Calculated properties

Be1 Ho6 S5 (space group No. 12) by isotropic Eliashberg theory in r²SCAN -> Tc obtained from the isotropic Eliashberg equations with the r²SCAN functional 0.0 K
1T-PdSe2 by r2SCAN -> principal plasma energy ratio ħω_p,mid/ħω_p,max 1, α_sol (flat surface) 29 %, daylight transmittance at a film thickness of 10 nm 17 %, −ε′/ε″ (633 nm) 0.56, reflectance at 633 nm 72 %, reflectivity difference ΔR between polarisations at λ = 633 nm 7 points
Ga3 Sb3 Ti10 (space group No. 42) by r2SCAN -> theoretical density 6.32 g/cm³, energy relative to competing phases 3 meV per atom, cohesive energy per atom 4.52 eV atom⁻¹, Fermi-level density of states 0.58 per eV per atom
Mg3HgTe4 (space group P-43m) by Meep, on r²SCAN with the gap of HSE06 -> flat-lens zone efficiency η under 532 nm illumination 28.2 %
B4 Cr1 V1 (space group No. 191) by r²SCAN, from the optical spectrum -> plasma frequency of the conduction electrons 3.52 eV
NiPdF6 (space group R-3), temperature: 300, grain: 20, mass of: F, mass: 76.0 by Boltzmann equation in the hybrid HSE06, with F's mass set to 76 (remark: without scattering by spins) -> HSE06 Boltzmann-transport mean phonon thermal conductivity at room temperature with mass substitution on one element 4.82 W/(m·K), largest principal value of the HSE06 BTE lattice thermal conductivity tensor at room temperature after mass substitution on one element 6.00 W/(m·K), phonon thermal conductivity κph in the lowest-κ direction at room temperature, from the Boltzmann equation with the HSE06 hybrid functional and a modified mass for one element 4.23 W/(m·K), κL,max/κL,min at room temperature (HSE06 phonon BTE, mass of one element altered) 1.42, HSE06-BTE mean phonon thermal conductivity κph at room temperature with no isotope disorder and the mass of one element substituted 4.84 W/(m·K), lattice thermal conductivity along the a axis at room temperature from the Boltzmann transport equation using HSE06, with the mass of one element altered 4.23 W/(m·K)
C1 Ta1 V2 (space group No. 129) by PBEsol -> E_f -0.4 eV atom⁻¹
chalcopyrite AgInS2 (space group I-42d) by HSE06+D3 -> calculated band-gap energy 1.6 eV [lab value: band gap = 1.9 eV (chalcopyrite, 298 K, low-temperature form)]